First-principles data

Pb2ZrTiO6 (Pmm2), -1% biaxial strain in the (001) plane by MACE-MPA-0 (machine-learned potential) (remark: doubtful: it relaxed to a cell whose proportions differ from the given one's by over 8%) => energy relative to the unstrained cell 0.462 meV/atom, mean in-plane stress, positive in tension -0.490 GPa
trigonal Cs2TiF6 (#164), under biaxial strain of +1.5% in the (0001) plane, other dimensions fixed by WC => energy relative to the unstrained cell 1.859 meV/atom, mean in-plane stress, positive in tension 1.009 GPa
orthorhombic MgGeN2 (Pna21), -3% biaxial strain in the (001) plane, other dimensions held by PBE+D3(BJ) => energy relative to the unstrained cell 26.55 meV/atom, mean in-plane stress, positive in tension -12.60 GPa
trigonal LuF3 (#165), +3.6% axial strain in the [0001] direction by MACE-MPA-0 (machine-learned potential) => energy relative to the unstrained cell 7.203 meV/atom, uniaxial stress, positive in tension 5.295 GPa
rhombohedral Sb (R-3m), +2% biaxial strain in the (0001) plane by DFT-PBE => energy relative to the unstrained cell 7.058 meV/atom, mean in-plane stress, positive in tension 1.691 GPa
AuSn8Sb (C222), -0.8% biaxial strain in the (001) plane by DFT-r2SCAN => energy relative to the unstrained cell 0.429 meV/atom, mean in-plane stress, positive in tension -0.368 GPa
cubic In (#229), +2% axial strain in the [111] direction by SevenNet-l3i5 (machine-learned potential) => energy relative to the unstrained cell -0.041 meV/atom, uniaxial stress, positive in tension -0.013 GPa
orthorhombic SrCuO2, under biaxial strain of -1.5% in the (001) plane by PET-OMAD-S (machine-learned potential) => energy relative to the unstrained cell 3.837 meV/atom, mean in-plane stress, positive in tension -3.051 GPa
trigonal TiSnSe4 (#156), under biaxial strain of +2% in the (0001) plane by DFT (LDA) => energy relative to the unstrained cell 6.214 meV/atom, mean in-plane stress, positive in tension 2.330 GPa
monoclinic MoFeB8 (#12), -0.75% axial strain in the [010] direction by MACE-MPA-0 (machine-learned potential) => energy relative to the unstrained cell 0.558 meV/atom, uniaxial stress, positive in tension -2.996 GPa
trigonal Mo2SSeTe2 (#156), under biaxial strain of +2% in the (0001) plane by DFT (LDA) => energy relative to the unstrained cell 10.47 meV/atom, mean in-plane stress, positive in tension 3.937 GPa
tetragonal BaPbHf2O6 (#123), under biaxial strain of -1.6% in the (001) plane by SevenNet-0 (machine-learned potential) => energy relative to the unstrained cell 8.466 meV/atom, mean in-plane stress, positive in tension -5.991 GPa
rhombohedral ScAlO3 (#155), under biaxial strain of -0.75% in the (11-20) plane by DFT-PBEsol => energy relative to the unstrained cell 1.416 meV/atom, mean in-plane stress, positive in tension -2.845 GPa
orthorhombic Mg5ZnO6 (#65), under biaxial strain of +1% in the (001) plane by rigid-ion Morse (force field) => energy relative to the unstrained cell 1.847 meV/atom, mean in-plane stress, positive in tension 3.047 GPa
cubic V6GaSi (#200), under biaxial strain of +1.5% in the (001) plane by MACE-MPA-0 (machine-learned potential) => energy relative to the unstrained cell 4.125 meV/atom, mean in-plane stress, positive in tension 3.231 GPa
monoclinic SnGe2STe2 (#8), +2% axial strain in the [010] direction by MACE-MPA-0 (machine-learned potential) => energy relative to the unstrained cell 1.218 meV/atom, uniaxial stress, positive in tension 0.718 GPa
Mn2FeNi (P2/m), -1.6% biaxial strain in the (001) plane by MEAM (force field) => energy relative to the unstrained cell 5.490 meV/atom, mean in-plane stress, positive in tension -4.771 GPa
orthorhombic SnGeO4 (#65), +3% axial strain in the [001] direction by DFT-PBE => energy relative to the unstrained cell 8.627 meV/atom, uniaxial stress, positive in tension 8.190 GPa
monoclinic Ti2HfO5 (#8), under biaxial strain of +2.4% in the (001) plane by DFT (LDA) (remark: doubtful: it includes the strain energy of another functional's geometry) => energy relative to the unstrained cell 23.91 meV/atom
orthorhombic Hf3NbO8 (#38), under biaxial strain of +0.75% in the (001) plane by CHGNet 0.3.0 (machine-learned potential) => energy relative to the unstrained cell 1.662 meV/atom, mean in-plane stress, positive in tension 3.089 GPa
Nb5N6 (P63/mcm), -1% biaxial strain in the (11-20) plane by DFT-r2SCAN => energy relative to the unstrained cell 4.275 meV/atom, mean in-plane stress, positive in tension -6.017 GPa
SiGe (R-3m), -0.5% biaxial strain in the (11-20) plane by GFN1-xTB (tight binding) => energy relative to the unstrained cell 0.552 meV/atom, mean in-plane stress, positive in tension -0.756 GPa
tetragonal HfV2H4 (#88), under biaxial strain of +2% in the (100) plane, other dimensions fixed by MACE-MPA-0 (machine-learned potential) => energy relative to the unstrained cell 7.852 meV/atom, mean in-plane stress, positive in tension 7.328 GPa
bcc Fe (#229), under biaxial strain of +3% in the (001) plane, other dimensions fixed by PET-OMat-S (machine-learned potential) => energy relative to the unstrained cell 18.34 meV/atom, mean in-plane stress, positive in tension 8.476 GPa
orthorhombic CoCuAl2 (#67), under biaxial strain of +3% in the (001) plane by DFT-PBE (remark: doubtful) => energy relative to the unstrained cell 21.23 meV/atom, mean in-plane stress, positive in tension 9.027 GPa
NiWNb2Mo4 (P4/mmm), +1.5% biaxial strain in the (001) plane, other dimensions held by PET-MAD-S 1.6 (machine-learned potential) => energy relative to the unstrained cell 8.760 meV/atom, mean in-plane stress, positive in tension 5.857 GPa
γ-CuTi-type TiAg, under biaxial strain of +1.6% in the (110) plane by MACE-MPA-0 (machine-learned potential) => energy relative to the unstrained cell 2.044 meV/atom, mean in-plane stress, positive in tension 1.072 GPa
monoclinic Ga2Al2N2AsP (#3), under biaxial strain of +1.5% in the (001) plane by MACE-MPA-0 (machine-learned potential) (remark: doubtful: it relaxed to a cell whose proportions differ from the given one's by over 8%) => energy relative to the unstrained cell 2.660 meV/atom, mean in-plane stress, positive in tension 1.780 GPa
tetragonal Pb2HfNbO6 (#123), under biaxial strain of +0.75% in the (001) plane by PET-MAD-S 1.6 (machine-learned potential) => energy relative to the unstrained cell 1.706 meV/atom, mean in-plane stress, positive in tension 2.623 GPa
BaAu5 (P6/mmm), +1.5% uniaxial strain along [1-100] by DFT-r2SCAN => energy relative to the unstrained cell 0.096 meV/atom, uniaxial stress, positive in tension 0.172 GPa
Ti (P6/mmm), +3% biaxial strain in the (10-10) plane by GFN1-xTB (tight binding) => energy relative to the unstrained cell 23.40 meV/atom, mean in-plane stress, positive in tension 6.029 GPa
beta-NiZn (#221), -3.6% axial strain in the [001] direction by MACE-MPA-0 (machine-learned potential) => energy relative to the unstrained cell 1.514 meV/atom, uniaxial stress, positive in tension -1.405 GPa